bare monoclinic ZrO2(-111), surface Zr atom (bonded to 6 O, and to S of the adsorbate; 1.3 Å below the adsorbate-free surface's top heavy atom) beside reacted BuSH (split into C4H9S (on Zr) and H (on O)), coverage 0.75 per nm² / r2SCAN on r2SCAN+rVV10 geometries (remark: other products may be lower) / net Bader charge of the zirconium atom in the ground state: 2.58 e / QTAIM charge of Zr in the presence of the core hole, including the hole's charge: 2.57 e